Simulation summary

| formula | space group | case | lab value | method | remark | result |
|---|---|---|---|---|---|---|
| gaseous H2O | - | name: water | - | ωB97M-V//ωB97X-D3(BJ) | - | O 2p weight in the hole orbital created by vertical ionization 99 %; rms radius of the hole orbital for vertical ionization 0.8 Å |
| free pair of neutral beryllium and silver atoms | - | lowest state found, referenced to the free atoms | - | scalar-relativistic PBE0 | not checked against measurements | interatomic potential energy U(r) at r = 0.4 Å 757.5 eV; interatomic potential energy U(r) at r = 0.45 Å 549.0 eV; interatomic potential energy U(r) at r = 0.5 Å 409.1 eV; interatomic potential energy U(r) at r = 0.6 Å 241.3 eV; interatomic potential energy U(r) at r = 0.7 Å 147.2 eV; interatomic potential energy U(r) at r = 0.8 Å 89.13 eV |
| O vacancy near the interface of HfO$_2$/SiO$_2$ on the Si(001) substrate | - | 0.1 Å into the amorphous SiO2 from interface 2, the first interface of SiO2 with HfO2, at a site bonded to 2 Hf + 1 Si | - | r²SCAN | one site in one model; shallow levels aren't counted | preferred charge state for a Fermi level at the Si valence-band edge 2 e; defect charge state with the Fermi level at the Si conduction band edge 0.00 e |
| bare Si(100) slab with p(2×2) dimer buckling | - | In atom (bonded to Cl, and to 2 Si of the surface) of intact adsorbed InCl3, adsorption density 0.85 nm⁻² | - | PBEsol ΔSCF on r2SCAN+rVV10 geometries | not checked against measurements; partly dissociated, with a bond stretched by over 18%; at best metastable, as a reacted form is lower | In 3d5/2 core-level shift with respect to In bound to 3 Cl atoms in gaseous InCl$_3$ -3.85 eV |
| gallium nitride | P6$_3$mc | threading screw dislocation (TSD), Burgers vector [0001], line along [0001], core structure: double 6 ring, with bonds between like atoms, dipole array with cores 19 Å apart | - | HSE06 on r2SCAN geometries | the same calculation in r2SCAN missed its lab check | core energy relative to the lowest-energy core structure in r2SCAN 0.022 eV/Å |
| hcp Ru(10$\bar{1}$0) surface with a single C adatom per surface supercell | - | terminated with the top layer 0.78 Å above the second layer, surface cell area 92 Å² | - | PBEsol + Boltzmann transport | the same calculation in r2SCAN missed its lab check | 1 − p, with p the Fuchs specularity parameter (0 for specular reflection) 0.693; excess resistivity × film thickness per surface, thick-film limit, mean over current directions 4.70 μΩ cm nm; resistivity size-effect coefficient per surface, Δρ × t, thick-film limit, transport along [1$\bar{2}$10] 5.82 μΩ cm nm; resistivity size-effect coefficient per surface, Δρ × t, thick-film limit, transport along [0001] 3.57 μΩ cm nm; diffuse scattering cross section per defect 22.9 Å²; rise in ρd above the clean-surface value, normalised to one defect per nm² 1.56 μΩ cm nm |
| alpha-Al2O3 | R-3c | C on O's site next to Hf on Al's site, charge -1, C1 symmetry, local vibrational mode: the 2nd highest of 2 | - | RPBE at r2SCAN's lattice | its lab check passed, but had no case like this | vibrational frequency in the harmonic approximation 930 cm-1 |
| cyclo[CCHCHCHCHCH] adsorbed on Co(0001) | - | - | - | rev-vdW-DF2 | this method missed its lab check | formation energy (reference species: CH$_4$(g), H$_2$(g)) 5.86 eV |
| Si–Si bond cleavage in the SiGe cluster model SiH$_2$(OH)-Si(GeH$_3$)$_3$ by OH⁻ in aqueous solution | - | 3 added explicit waters, c(etchant) = 1 mol/L, along the associative path | - | ωB97M-V/SMD//B3LYP-D4 | this method missed its lab check | Gibbs free energy of activation ΔG‡ at 25 °C for the greatest climb from the reactants or any previously reached minimum 50.7 kJ/mol; log10 of the Eyring rate constant per bond (s⁻¹) at 25 °C and 1 M etchant 3.9; base-10 logarithm of the second-order rate constant per bond in L/(mol·s) from the Eyring equation at 25 °C and infinite dilution 5.8 |
| single Sn atom on free-standing graphene with a six-atom vacancy (one ring removed) whose 6 edge atoms are each terminated by one F | - | at the relaxed adatom position | - | r2SCAN+rVV10 | this method missed its lab check | distance from the sheet's mid-plane 2.19 Å |
| methylated amorphous SiO$_2$ with 2.8 Si-CH$_3$/nm² and 1.4 OH/nm² (model of SiOCH) | - | reaction EtSH → SEt* + H* (by S-H scission, opening one of the surface's Si-O bonds; EtSH = ethanethiol), 1.45 nm² supercell, gas pressure 10 Pa | - | transition-state theory on ωB97M-V//r2SCAN+rVV10 | r2SCAN+rVV10 missed its lab check on sticking probabilities; one patch of a glass that a learned potential made; the product can fall back, so it assumes a further step that takes 1 s; the slab may have a lower form | log10(net TOF / s⁻¹) at 150 °C, without competing reactions -13.1; log10(net TOF / s⁻¹) at 250 °C, without competing reactions -11.6; log10(net TOF / s⁻¹) at 350 °C, without competing reactions -11.8; log10(net TOF / s⁻¹) at 450 °C, without competing reactions -12.0 |
| reaction Sc(Me-amd)3(g) + 2 [AlCl3]2(g) + 4 H2(g) → Al3Sc(s) + Al(Me-amd)Cl2(g) + 2 CH3CHNCH3(g) + 2 HCN(g) + 10 HCl(g) | - | Me-amd: N,N'-dimethylacetamidinate | - | ωB97M(2) with measured sublimation enthalpies and rev-vdW-DF2's formation energy of the solid | the same calculation in ωB97M-V missed its lab check | reaction enthalpy ΔH at T = 298 K 16.66 eV |
| NiSi2 | Fm-3m | (331) surface, outer planes as cut: Ni/Si/Si/Ni at depths of 0.0/0.3/0.9/1.2 Å | NiSi2 (Fm-3m): work function 5.03 eV | rev-vdW-DF2 | not checked against measurements | E$_{vac}$ − E$_F$ 4.8 eV |
| Cl_O defect in a-In-Ga-O (In/Ga = 1/5) | - | O site, d(O–Ga) = 1.91, 2.06, 2.07 Å and d(O–In) = 2.33 Å in the defect-free cell | - | HISS | a learned potential made the glass; not checked against measurements; one site in one model; includes a lasting rearrangement of the glass | incorporation energy of ½Cl$_2$ into the O vacancy (initial charge 0, final charge +1, Fermi energy at the CBM, negative if exothermic) -1.58 eV; incorporation energy of ½Cl$_2$ into the O vacancy (initial charge +2, final charge +1, Fermi energy at the CBM, negative if exothermic) -2.71 eV |
| amorphous In-Ga-Zn oxide (In:Ga:Zn = 1:1:2) | - | O atom (of a hydroxyl; neighbours Zn at 2.01 Å (which has 4 O), Zn at 2.08 Å (5 O), In at 2.36 Å (6 O); H at 0.970 Å; 0.97 Å from the defect) at interstitial H (charge +1; as a hydroxyl; nearest metals Zn at 2.4 Å, Zn at 2.6 Å, Zn at 2.9 Å, In at 2.9 Å and In at 3.4 Å), 1 eV broadening, energy scale calibrated to ZnO's measured peak | - | LAK with a full core hole on r2SCAN geometries | not checked against measurements; a learned potential made the glass | O K-edge absorption cross section at the 1st of 3 peaks 1.14 Mb; maximum cross-section σ$_{max}$ of O K-edge absorption peak 2 of 3 0.50 Mb; oxygen K-edge X-ray absorption cross section at peak 3 of 3 0.48 Mb |
| scission of the bond between Al and CH$_3$CH(CH$_2$)CH$_3$ in Al(CH$_3$CH(CH$_2$)CH$_3$)2(acac)* giving Al(CH$_3$CH(CH$_2$)CH$_3$)(acac)* + CH$_3$CH(CH$_2$)CH$_3$* on the Al/Ni-terminated NiAl(110) slab | - | acac: acetylacetonate | - | RPBE//rev-vdW-DF2 | - | transition-state energy relative to the gas-phase reactant 2.04 eV |
| F on O's site in amorphous Ga-Zn oxide (Ga:Zn = 1:1) | - | charge +1, as a fluoride ion, with F bonded to Ga at 2.00 Å, Zn at 2.03 Å, Zn at 2.06 Å | - | r²SCAN | a learned potential made the glass | ω$_{max}$ of the defect (harmonic, host fixed) 377 cm-1; Bader charge of that F -0.79 e |
| free pair of neutral hydrogen and bromine atoms | - | lowest state found, referenced to the free atoms | - | scalar-relativistic Hartree-Fock | not checked against measurements | interatomic potential energy U(r) at r = 0.6 Å 49.27 eV; interatomic potential energy U(r) at r = 0.7 Å 27.72 eV; interatomic potential energy U(r) at r = 0.8 Å 14.66 eV; interatomic potential energy U(r) at r = 0.9 Å 6.807 eV; interatomic potential energy U(r) at r = 1 Å 2.156 eV; interatomic potential energy U(r) at r = 1.1 Å -0.513 eV |
| titanium disilicide | Fddd | Nb$_{\mathrm{Si}}$, chemical potentials bounded by the elemental phases or spontaneous vacancy formation, competing compounds not considered | - | PBEsol on r2SCAN geometries | not checked against measurements | solution energy of Nb under Ti-rich conditions, relative to bulk Nb 0.72 eV; solution energy of Nb under Si-rich conditions, relative to bulk Nb 1.73 eV |
| an O vacancy near the interface of amorphous SiO2 on amorphous InGaZnO4 (model 2) | - | 5.7 Å into the amorphous SiO2 from interface 1, at a site bonded to 2 Si, Fermi level at the VBM of amorphous InGaZnO4, against O2 molecules | - | r²SCAN | one site in one model; not checked against measurements | formation energy (q = +2) 3.70 eV; formation energy (q = +1) 5.60 eV; formation energy (q = 0) 5.26 eV |
| gas-phase dissociation Me2O → OCH3 + CH3 | - | parent molecule: dimethyl ether | - | PBE0-D3(BJ)//ωB97X-D3(BJ) | not checked against measurements | bond dissociation energy at 0 K 3.36 eV |
| amorphous HfO$_2$ surface with an OH density of 6.7 nm⁻² | - | reaction O-[C5H13O2Si]* + Hf(OtBu)4 → O-Hf(OtBu)3* + [C5H13O2Si]OtBu* (Hf(OtBu)4 = tetrakis(tert-butoxo)hafnium) at a full inhibitor layer of trimethoxy(propyl)silane (bound by Si(nPr)(OMe)3 + H* → SiC5H13O2* + CH4O; 2.5 per nm²), 1.19 nm² supercell, gas pressure 10 Pa | - | transition-state theory on rev-vdW-DF2//r2SCAN+rVV10 | not checked against measurements; a higher saddle may lie on the way; an unconfirmed saddle; crowded by its periodic images; one patch of a glass that a learned potential made; with estimated vibrations | Arrhenius activation energy for reaction from the adsorbed state (250 °C) 3.34 eV; decadic logarithm of the rate coefficient in s⁻¹ for reaction out of the adsorbed state at 250 °C -23.4; log10 of the site-normalized forward reaction rate in s⁻¹ at 250 °C, treating the reaction as irreversible -33.5 |
| rutile (titanium dioxide) | - | H$_{\mathrm{i}}$–H$_{\mathrm{i}}$, charge +1, spin 1/2, about C1 symmetry, nucleus: Ti with 6 O at 1.99 to 2.04 Å, with the most spin | - | PBEsol on HSE06 geometries | hardly checked against measurements for such a metal; this charge is never the stable one; much of the isotropic part may be the PAW potential's error; the orbital term is left out, and may be large | isotropic HFCC of titanium-47 11.7 MHz |
| gaseous BH(NCO) | - | name: hydrido(isocyanato)boron | - | ωB97M-V//ωB97X-D3(BJ) | not checked against measurements | adiabatic ionization energy 6.83 eV |